[MACE-MPA-0 (machine-learned potential)] HgZn3Te4 (space group Cm) (remark: without LO-TO splitting): highest Γ-point phonon frequency = 164 cm-1
[rSCAN] MoHfS4 (space group #187) (remark: doubtful): density of electronic states g(E) within roughly 0.2 eV on either side of the Fermi level = 0.129 states/eV per atom
[PET-OMat-S (machine-learned potential)] Ta6CN2 (space group #162), P-31m site ordering, fraction of unlike pairs = 33%: formation energy = -0.84 eV per atom
[DFT-PBEsol] CdMgSSe (space group #160): density = 4.054 g cm⁻³, mean nearest-neighbour distance = 2.494 Å, unit-cell parameter a = 4.164 Å, length of lattice vector c = 20.27 Å, mean distance d_avg of the 4 nearest atoms from the Mg site = 2.525 Å
[WC] ordered MgSe0.5Te0.5 (space group #160): arithmetic mean of the Voigt and Reuss shear moduli = 12.84 GPa, Hill Young's modulus EH = 34.90 GPa, elastic stiffness c11 = 62.99 GPa, elastic stiffness c12 = 33.09 GPa, elastic stiffness c13 = 28.65 GPa
[DFT-PBE] anti-CdI2-type Ti2O, +0.5% equibiaxial strain in (0001): calculated VBM–CBM gap = 0.00 eV
[DFT (LDA)] CsBiF6 (space group R-3): electron band mass = 0.93 m_0
[DFT-PBEsol] W2MoS4Se2, sheet: hole effective mass (harmonic mean over directions) = 0.488 m_0
[DFT (r2SCAN)] ordered Si0.5Ge0.125Sn0.375 (space group #35), -0.8% equibiaxial strain in (001): density of electronic states g(E) within roughly 0.2 eV on either side of the Fermi level = 0.019 states/eV per atom, elastic strain energy = 1.288 meV atom⁻¹, half-trace of the in-plane stress tensor (compression negative) = -0.972 GPa
[PET-OMat-S (machine-learned potential)] Si7Ge4Sn3 (space group #8), +2.4% equibiaxial strain in (010): mean atomic volume = 25.2 Å3/atom
[DFT (LDA)] MnCsI3 (space group #194), sheared by +1.2% between the [1-100] and [0001] axes: calculated Eg^dir = 1.155 eV
[DFT-PBE] ordered Ge0.5Si2.5N4 (space group #82), +1.5% equibiaxial strain in (001): half-trace of the in-plane stress tensor (compression negative) = 5.192 GPa